Computed values

We ran r2SCAN+rVV10 on Pb2Al2Sb2Te3 (space group R-3m) and found that its enthalpy of formation is -0.31 eV per atom.

When stannite Cu2SiTe4Zn is calculated with DFT-r2SCAN, the enthalpy of formation is -0.23 eV per atom.

We ran r2SCAN+rVV10 on caesium dicyanamide (CsC2N3) (space group P1) and found that its enthalpy of formation is -0.25 eV per atom.

We ran DFT-r2SCAN on MgSiO3 (space group Pm-3m) and found that its enthalpy of formation is -2.62 eV per atom. As measured, MgSiO3 (I) has a formation enthalpy of -1548.9 kJ/mol, or -3.2107 eV/atom (298.15 K, HF solution calorimetry).

We ran DFT-r2SCAN on AlGaLa2O6 (space group P21/c) and found that its enthalpy of formation is -3.29 eV per atom.

When CrPTa (space group P-62m) is calculated with DFT-r2SCAN, the enthalpy of formation is -0.66 eV per atom.

When FeNa2S2 (space group Ibam) is calculated with DFT-r2SCAN, the enthalpy of formation is -1.06 eV per atom.

We ran DFT-PBE on CsCaGeSe3 (space group Cm) and found that its enthalpy of formation is -1.16 eV per atom.